DFT results

Crystal	Space group	Case	Theory	Remark	Formation energy per atom [eV/atom]	lab value
trigonal Ta2NbC3	P-3m1, #164	-	LDA	-	-0.69	-
MgZn3S3Se	Cm	-	PBE+D3	doubtful: it includes the strain energy of another functional's geometry	-0.91	-
KNaGa3	I4/mmm	-	PBE	doubtful: it includes the strain energy of another functional's geometry	-0.08	-
monoclinic TaNbPt2SSe7	Pm, #6	-	PBE+D3(BJ)	-	-0.54	-
trigonal Cd12S9TeSe2	P31m, #157	-	LDA	doubtful: it includes the strain energy of another functional's geometry	-0.60	-
orthorhombic ordered Ga0.8Al0.2Sb	Imm2, #44	-	MACE-MPA-0 (machine-learned potential)	-	-0.17	-
BiP2V3C6	-	nanosheet	SevenNet-l3i5 (machine-learned potential)	-	0.54	-
tetragonal BaCoNiAs2	I-4m2, #119	-	PBE	-	-0.59	-
orthorhombic CdZrNi2In	Cmmm, #65	-	PBE	doubtful: it includes the strain energy of another functional's geometry	-0.20	-
monoclinic Ge2Bi2SeTe4	Cm, #8	-	PBE	doubtful: it includes the strain energy of another functional's geometry	-0.11	-
monoclinic KAgSiO3	C2/c, #15	-	r2SCAN	-	-1.94	-
triclinic Zr2SnSiO8	P-1, #2	-	r2SCAN	-	-2.91	-
rhombohedral BiSbSe3	R3m, #160	nanosheet, 1 layer thick	r2SCAN	doubtful: it includes the strain energy of another functional's geometry	-0.33	-
orthorhombic silver nitrite	Imm2, #44	nanosheet, 1 layer thick	rVV10	-	-0.08	-
Lu5Sc3Te	P-62m	-	r2SCAN	-	-0.31	-
monoclinic SnGe4SiN8	Pm, #6	-	PET-OMAD-S (machine-learned potential)	-	-0.25	-
orthorhombic HfZr2Ti5N4	Amm2, #38	-	PBEsol	-	-1.43	-
WMoSe2Te2	Pm	-	PBE	doubtful: it includes the strain energy of another functional's geometry	-0.30	-
tetragonal CoCuAl2	P4/mmm, #123	-	r2SCAN	-	-0.41	-
trigonal In9Ga3Se9Te2S	P31m, #157	-	LDA	doubtful: it includes the strain energy of another functional's geometry	-0.47	-
monoclinic tantala	C2/m, #12	-	MACE-MPA-0 (machine-learned potential)	-	-3.01	Ta2O5 (phase not stated): formation enthalpy -2090 kJ/mol, or -3.094 eV/atom (298 K)
monoclinic In4AlP3As2	Cm, #8	-	MACE-MPA-0 (machine-learned potential)	-	-0.30	-
hexagonal InAu2Bi	P-6m2, #187	-	PBE	doubtful: it includes the strain energy of another functional's geometry	-0.12	-
tetragonal Cs2AgInBr2Cl4	I4/mmm, #139	-	RPBE	-	-1.55	-
Si3Ge3N8	R-3m	-	revPBE+D3	doubtful: it includes the strain energy of another functional's geometry	-0.43	-
Nb2CN	Amm2	-	PBE	-	-0.72	-
orthorhombic Ni2AlSb	Pmn21, #31	-	PBE	-	-0.32	-
rhombohedral Sc2InGaO6	R3, #146	-	MACE-MPA-0 (machine-learned potential)	-	-2.74	-
tetragonal PbCdSeS	I-4m2, #119	-	r2SCAN	-	-0.61	-
cubic LiBeIrCu	F-43m, #216	-	PBEsol	-	-0.14	-
tetragonal diiron boride	I4/mcm, #140	-	SevenNet-0 (machine-learned potential)	-	-0.40	formation enthalpy -0.246 eV/atom (298 K)
tetragonal ordered Ba0.5Sr0.5Sb3	P4/mmm, #123	-	r2SCAN	doubtful: it includes the strain energy of another functional's geometry	-0.42	-